First-principles data

With GGA-PBEsol, we obtain for Co4NiPtCu2 in P2/m (2 + 2 superlattice) a heat of formation of 0.10 eV/atom. With GGA-PBEsol, we obtain for Fe₂CoNiB₄ in Pmc2₁, #26 (2/2 superlattice) a V/N of 7.7 Å³/atom. Calculations on AlGaP₂ in P3m1, #156 (1/1 superlattice) with PW91 yield a V/N of 21.1 Å³/atom. Calculations on TaNbC2 in P-6m2 with AM05 (remark: doubtful: it includes the strain energy of another functional's geometry) yield a heat of formation of -0.21 eV/atom.